DFT (PBEsol) predicts that rhombohedral Pt2NiAl3 (#160) has a density of states within about 0.4 eV of the Fermi level of 0.510 states/eV per atom. HSE12s gives orthorhombic Rb2PdSe2 (#71) a calculated widest gap near the Fermi level of 1.843 eV and a calculated gap between filled and empty levels of 1.843 eV. When undoped Ta2O5 (phase not stated) is measured, the band gap is 4.2 eV (300 K). DFT (PBEsol) gives the Se_O defect (site 3 of 3) in orthorhombic Ta2O5 (#65) (3.33% Se-doped) a calculated widest gap near the Fermi level of 1.454 eV and a calculated gap between filled and empty levels of 1.454 eV. DFT (r2SCAN) predicts that tetragonal CsHBr2 (#140) has an energy of formation of -1.29 eV/atom. hybrid DFT (HSE06) gives the (010) surface of orthorhombic MnFe4Ni (#38) (film 5.7 angstroms in thickness) (remark: doubtful) a work function of 3.54 eV. HSE12s predicts that the (110) surface of tetragonal TiNi4 (#87) (film 4.0 angstroms in thickness) (remark: doubtful: it includes the strain energy of another functional's geometry) has a surface energy of 2.34 J/m2. hybrid DFT (HSE06) predicts that tetragonal LiAg2SbSe4 (#82) (remark: doubtful) has a calculated widest gap near the Fermi level of 1.176 eV. HLE17 predicts that P substituting for Te (3-fold site) in Rh5Te8 (P-3m1) (1 in 16) has a density of states within about 0.4 eV of the Fermi level of 0.596 states/eV per atom. GFN1-xTB (tight binding) gives the neutral v_Sn defect (site 1 of 2) in monoclinic SnGe7 (#6) (32 atoms per supercell) a density of states within about 0.4 eV of the Fermi level of 0.248 states/eV per atom. DFT (r2SCAN) gives a neutral Si-on-Ti antisite in HfTiSi4 (Pmma) (48-atom cell) a mean outward shift of the defect site's first shell of neighbours of 0.008 Å and a largest shift of a host atom of 0.075 Å. TASK predicts that the (100) surface of tetragonal SrAl2Te4 (#125) (film 12.3 angstroms in thickness) has an ionization energy of 5.92 eV. PET-OMAD-S (machine-learned potential) predicts that cubic Nb3Se (#223) has a shear modulus (Hill average) of 80.80 GPa, a Young's modulus (Hill average) of 207.4 GPa, an elastic constant C11 of 279.8 GPa, an elastic constant C12 of 99.87 GPa, an elastic constant C44 of 75.21 GPa and a highest zone-centre vibration of the computed cell of 260.1 cm⁻¹. vdW-DF-C09 predicts that hexagonal Nb2Cr3Si (#194) has a density of states within about 0.4 eV of the Fermi level of 0.608 states/eV per atom. DFT (r2SCAN) predicts that the (110) surface of cubic TiTaNbIr (#216) (film 8.9 angstroms in thickness) has a mean distance to the nearest neighbour of 2.669 Å, a distance between the film's outermost nuclei of 7.076 Å and a shortest distance between two atoms of 2.596 Å. DFT (r2SCAN) gives monoclinic TiVPd4 (#12) a density of states within about 0.4 eV of the Fermi level of 0.805 states/eV per atom and an energy of mixing from VPd2 and TiPd2 in the Immm structure of 16.00 meV/atom. DFT (PBEsol) predicts that the neutral v_Cu defect (site 2 of 2) in tetragonal TaRhCu2 (#119) (36 atoms per supercell, pure elements as reference) has a defect formation energy of 1.61 eV. r2SCAN+SOC predicts that the (001) surface of monoclinic Pd4Cu3Sn2 (#12) (film 15.9 angstroms in thickness) has a work function of 4.41 eV. DFT (r2SCAN) predicts that CaLaGeSn (C2) has a volume of 28.6 Å³/atom. r2SCAN+D3(BJ)-ATM predicts that the Zn_Si defect in tetragonal NbSiSe (#129) (1 in every 8 substituted) has a substitution energy of 0.72 eV. DFT (PBEsol) gives orthorhombic LaRh2Pt3 (#65) a volume of 17.7 Å³/atom. N12 predicts that the As_S defect in tetragonal MgHgS2 (#122) (1 in every 16 substituted) (remark: doubtful) has a net spin moment of the cell of 0.113 μB and a largest spin moment on one atom of 0.029 μB. DFT (PBEsol) predicts that the (101) surface of tetragonal SrRhGa (#129) (film 15.0 angstroms in thickness) has a work function of 3.77 eV. DFT (PBEsol) predicts that the (001) surface of Sr2TcO4 (I4/mmm) (12.8 Å film) has a surface energy of 0.79 J/m2. N12 gives a thin film exposing the (10-11) face of YSi2 (around 8 angstroms thick, outermost silicon swapped out for gallium) a work function of 3.77 eV.